When a neutral cobalt self-interstitial (Co_i) in Zn2CoLa6 in P-62m, hexagonal (27-atom cell, from the pure elements) is calculated with r2SCAN+rVV10 (remark: doubtful: it includes the strain energy of another functional's geometry), the formation energy is 0.22 eV. We ran vdW-DF3-opt2 on a neutral missing platinum atom (V_Pt) (site 2 of 3) in NiPt4Ba2Ge3 in P-4m2, tetragonal (30-atom cell, from the pure elements) (remark: doubtful: it includes the strain energy of another functional's geometry) and found that its formation energy is 1.16 eV. We ran MACE-MPA-0 (machine-learned potential) on a neutral missing iron atom (V_Fe) (site 1 of 3) in CoFe6Ge in P4/mmm, tetragonal (32-atom cell, from the pure elements) and found that its formation energy is 1.33 eV. We ran r2SCAN+D3(BJ)-ATM on a neutral rhodium-on-scandium antisite defect (Rh_Sc) in Rh3ScC in Pm-3m, cubic (35-atom cell, from the pure elements) and found that its formation energy is 4.74 eV. When a neutral missing silicon atom (V_Si) (site 3 of 7) in Sn8Si7C in P1, triclinic (32-atom cell, from the pure elements) is calculated with DFT-LDA, the formation energy is 0.35 eV. We ran HSE06 hybrid DFT on a neutral missing palladium atom (V_Pd) (14-fold site) in Pd5La2Ge2 in P4/mmm, tetragonal (36-atom cell, from the pure elements) (remark: doubtful: it includes the strain energy of another functional's geometry) and found that its formation energy is 2.02 eV. We ran r2SCAN+D3(BJ) on a neutral Cd vacancy (site 2 of 5) in Cd5ZnS6 in Pm (24-atom cell, from the pure elements) (remark: doubtful: it includes the strain energy of another functional's geometry) and found that its formation energy is 4.58 eV. When a neutral missing ruthenium atom (V_Ru) (8-fold site) in AlRu4Hf3 in R-3m, rhombohedral (32-atom cell, from the pure elements) is calculated with r2SCAN meta-GGA, the formation energy is 2.24 eV. When a neutral Ag vacancy in AgBiTe2 in R-3m (28-atom cell, from the pure elements) is calculated with r2SCAN meta-GGA, the formation energy is 0.14 eV. When a neutral silver-on-antimony antisite defect (Ag_Sb) in AgNaRbSb in P2_1/m, monoclinic (32-atom cell, from the pure elements) is calculated with MS-PBEl (remark: doubtful: it includes the strain energy of another functional's geometry), the formation energy is 2.56 eV. When a neutral titanium-on-nickel antisite defect (Ti_Ni) in InZnNiTi in F-43m, cubic (32-atom cell, from the pure elements) is calculated with GGA-PBEsol, the formation energy is 0.96 eV. We ran r2SCAN meta-GGA on a neutral C interstitial in MoCr2 in P63/mmc (36-atom cell, Cr-rich) and found that its formation energy is 0.20 eV.